* RbSbTe2 (space group R-3m): hybrid DFT (HSE06) calculated largest spacing between adjacent energy levels near the Fermi level 1.141 eV, calculated highest occupied to lowest unoccupied eigenvalue gap 1.141 eV
* YLF (YLiF4), (101) surface plane, slab thickness = 9.3 Å: r²SCAN+rVV10 (remark: doubtful: the cell's symmetry or starting geometry may have kept it from a lower structure) EA 1.03 eV
* VTeSe4 (space group C2/m): HSEsol electronic DOS in a window of about ±0.2 eV centered on the Fermi energy 0.174 states/eV per atom, spin polarization near the Fermi level 76.55 %, maximum local spin moment 1.748 μB
* Pd7Mo (space group I4/mmm): vdW-DF3-opt2 calculated band-gap energy 0.00 eV
* InSbSe4 (space group P2/m), S substitutional on Se (next to 2 In, 1 Sb and 1 Se), 1/16 substitution: rVV10 substitution energy E_sub -0.14 eV
* AuMgBa(10-10) (space group P-62m), slab thickness = 21.0 Å: MACE-MPA-0 (machine-learned potential) surface energy 0.41 J m-2
* V2Ru3Zn (space group P4/mmm), Cu substituting for Ru (next to 6 Ru and 8 V), 1 in 12: optPBE-vdW electronic DOS in a window of about ±0.4 eV centered on the Fermi energy 0.587 states/eV per atom
* hexagonal Ta2N(11-20) (space group P-31m), slab thickness = 5.3 Å: r²SCAN+SOC calculated band-gap energy 0.00 eV; vs expt.: bulk Ta2N (hexagonal, P63/mmc): band gap 0 eV (metallic, no gap)
* Sc5Y3C2N2S4 (space group Cm): HISS electronic DOS in a window of about ±0.4 eV centered on the Fermi energy 0.209 states/eV per atom, ΔE_mix vs. P2/m Y4CNS2 and P2/m Sc4CNS2 38.20 meV per atom
* HgCu2SiSe2Te2 (space group C2), As substitutional on Se, 1/8 substitution: PET-MAD-S 1.6+D3(BJ) (machine-learned potential) substitution energy E_sub 0.79 eV
* Zn3Cd3SeTe5 (space group P1), Ag substitutional on Cd (site 2 of 3), 1/6 substitution: DFT-PBEsol substitution energy E_sub 1.08 eV
* Ag5Au4Pd (space group P4/mmm), neutral Pd antisite on the Au site (site 2 of 2), pure-element reservoirs, 40-atom supercell: DFT-PBEsol energy of formation -0.18 eV
* Zn2Hg3Cd3Se8 (space group Cmm2): GW (G0W0 from r²SCAN) calculated largest spacing between adjacent energy levels near the Fermi level 0.597 eV, calculated highest occupied to lowest unoccupied eigenvalue gap 0.597 eV
* Ta7Mo (space group P2/m), Nb substituting for Ta (site 2 of 4), 1 in 28: rev-vdW-DF2 (remark: doubtful: it includes the strain energy of another functional's geometry) substitution energy E_sub 0.03 eV
* V3Ni2 (space group I4/mmm): MACE-MPA-0 (machine-learned potential) ΔEf -0.14 eV/atom
* InCu2(001) (space group Cmcm), slab thickness = 10.7 Å: BEEF-vdW (remark: doubtful) workfunction 4.60 eV
* Mg2Sn2Pb4Te3S5 (space group P1): DFT-PBEsol ΔE_mix vs. C2/m Pb2SnMgTe4 and C2/m Pb2SnMgS4 60.34 meV per atom
* CsNa2Li3Bi2 (space group P3m1): TASK hole effective mass (harmonic mean over directions) 0.640 mₑ
* Ir3Ti4 (space group P-1): DFT (r2SCAN) electronic DOS in a window of about ±0.4 eV centered on the Fermi energy 0.751 states/eV per atom
* EuZnSbF, (100) film, about 8 Å thick, with As for the outermost Sb: DFT (r2SCAN) E_vac − E_VBM 2.56 eV
* Sn3Au2(10-11) (space group R-3c), slab thickness = 11.7 Å: DFT (r2SCAN) electronic DOS in a window of about ±0.2 eV centered on the Fermi energy 0.442 states/eV per atom
* ScBaNaSi2O7 (space group P21/m), H substitutional on O (site 1 of 5), 1/14 substitution: r²SCAN+D3(BJ)-ATM substitution energy E_sub 7.09 eV
* CdNb2O6 (space group Amm2): DFT (r2SCAN) ΔEf -2.44 eV/atom
* Ga2RuY6 (space group P-62m): DFT-PBEsol bulk modulus 65 GPa
* InNi2La (space group P63/mmc), Y substitutional on La, 1/8 substitution: hybrid DFT (HSE06) (remark: doubtful: it includes the strain energy of another functional's geometry) substitution energy E_sub -0.07 eV
* SnLiRbBr3Cl3 (space group P1): hybrid DFT (HSE06) calculated band-gap energy 3.57 eV
* CuKCl2, (11-20)-oriented film, slab thickness of about 10 Å, indexed in the ordered cell, K atoms nearest the surface replaced with Cs: DFT (LDA) E_vac − E_VBM 5.16 eV
* elpasolite NiNaRb2F6(110), slab thickness = 11.8 Å: hybrid DFT (HSE06) maximum local spin moment 0.874 μB
* MgTeO4 (space group P2/c): DFT (r2SCAN) calculated band-gap energy 2.46 eV
* Ag2CsBrCl2 (space group Cmcm): rev-vdW-DF2 hole effective mass (harmonic mean over directions) 1.459 mₑ
* Mo4V3 (space group R-3), Hf substitutional on Mo (next to 2 Mo and 6 V), 1/16 substitution: OFR2 electronic DOS in a window of about ±0.4 eV centered on the Fermi energy 0.847 states/eV per atom
* anatase TiO2 (space group I41/amd), As substituting for O, 1 in 20: hybrid DFT (HSE06) calculated largest spacing between adjacent energy levels near the Fermi level 1.621 eV, calculated highest occupied to lowest unoccupied eigenvalue gap 1.621 eV, total magnetization of the cell 1 μB, maximum local spin moment 0.419 μB; vs expt.: undoped TiO2 (anatase, I41/amd): band gap 3.2 eV (bulk value)